Simulation summary

| crystal | space group | system | functional | remark | result |
|---|---|---|---|---|---|
| rutile (TiO$_{2}$) | - | ruthenium atom occupying a titanium lattice site, charge +2, spin 1, about C2 symmetry, nucleus: O with 3 Ti at 1.93 to 1.99 Å, 3.98 Å from the atom with the most spin, mean of 2 alike | r²SCAN on HSE06 geometries | in a test radical the isotropic part was over 25% off the all-electron value | a$_{iso}$(¹⁷O) -0.68 MHz; ¹⁷O anisotropic HFCC A$_{aniso}$ (A∥ = A$_{iso}$ + 2A_aniso) -0.54 MHz |
| corundum (Al$_{2}$O$_{3}$) | - | palladium atom occupying an aluminum lattice site, charge 0, spin 1/2, about C1 symmetry, nucleus: O with 3 Al at 1.87 to 2.02 Å and 1 Pd at 2.01 Å, 2.01 Å from the atom with the most spin, mean of 3 alike | HSE | - | a$_{iso}$(¹⁷O) -17.1 MHz; ¹⁷O anisotropic HFCC A$_{aniso}$ (A∥ = A$_{iso}$ + 2A_aniso) -4.64 MHz; ¹⁷O quadrupole coupling constant -4.30 MHz; asymmetry parameter of the electric-field-gradient (EFG) tensor 0.74; Voronoi spin population of the atom 0.021 electrons; spin-up minus spin-down s occupation in the atom's PAW sphere 0.002 electrons |
| monoclinic ZrO2 | P21/c | N on O's site next to Ti on Zr's site, charge 0, spin 1/2, on the O site with 3 Zr at a mean 2.09 Å, about C1 symmetry, nucleus: O with 3 Zr at 2.05 to 2.16 Å, 2.83 Å from the atom with the most spin | HSE | this charge is never the stable one | a$_{iso}$(¹⁷O) -5.12 MHz; ¹⁷O anisotropic HFCC A$_{aniso}$ (A∥ = A$_{iso}$ + 2A_aniso) -3.76 MHz; ¹⁷O quadrupole coupling constant -0.59 MHz; asymmetry parameter of the electric-field-gradient (EFG) tensor 0.88; Voronoi spin population of the atom 0.022 electrons; spin-up minus spin-down s occupation in the atom's PAW sphere 0.001 electrons |
| HfZrO4 | Pc | C on O's site next to Mg on Hf's site, polar orthorhombic phase, Hf and Zr in alternate (001) planes, charge +1, spin 1/2, on the O site with 2 Hf and 1 Zr at a mean 2.11 Å, about C1 symmetry, nucleus: O with 1 C at 1.38 Å, 1 Mg at 2.12 Å, 1 Zr at 2.31 Å and 1 Hf at 2.67 Å, 1.38 Å from the atom with the most spin | r²SCAN on HSE06 geometries | this charge is never the stable one; in a test radical the isotropic part was over 25% off the all-electron value | a$_{iso}$(¹⁷O) -26.4 MHz; ¹⁷O anisotropic HFCC A$_{aniso}$ (A∥ = A$_{iso}$ + 2A_aniso) -18.5 MHz |